## the gas-phase dissociation AlMe(dmae)⁻ → AlMe + dmae⁻, dmae: 2-dimethylaminoethoxo
ωB97M-V//ωB97X-D3(BJ) results
remark: not checked against measurements
dissociation energy D_0: 2.60 eV